Calculated properties

IrAsP (No. 14) was studied in hybrid DFT (HSE06), where its computed minimum direct band gap equals 1.75 eV.

Within r²SCAN+U, Mg₅V₃O₈ (No. 3) is found to have a net spin moment of 0.00 μB per atom.

Within r²SCAN+D4, Al₂O₃ (No. 36) is found to have a net spin moment of 0.00 μB per atom.

TlSnF₇ (No. 146) was studied in optB86b-vdW, where its heat of formation equals -2.14 eV per atom.

Within DFT (PBE), Co₈Ni₄P₅ (No. 87) is found to have a density of 7.81 g/cm^3, an energy relative to the most stable decomposition products of 35 meV per atom, an atomisation energy per atom of 4.98 eV per atom and a Fermi-level density of states of 0.76 per eV per atom.

Within r²SCAN+U, CaMnPd2O6 (C2/m) is found to have an atomic volume of 13.3 Å³/atom.

OsGaGe (No. 129) was studied in DFT (r2SCAN), where its net spin moment equals 0.00 μB per atom.

ScNbPt₂Sn₂ (No. 122) was studied in DFT (r2SCAN), where its heat of formation equals -0.96 eV per atom.